Simulation summary

[PET-OMat-S+D3(BJ) (machine-learned potential)] B6Sb5P (P31m, trigonal): formation energy = 0.27 eV per atom
[PET-MAD-S 1.6 (machine-learned potential)] Ga4PBiSb2 (R3m, rhombohedral): formation energy = -0.18 eV per atom
[HSE06] AuInSb2 (P4/mmm, tetragonal) (remark: doubtful: it includes the strain energy of another functional's geometry): formation energy = 0.16 eV per atom
[PET-MAD-S 1.6 (machine-learned potential)] TlCdRhBr6 (P312, trigonal): formation energy = -0.93 eV per atom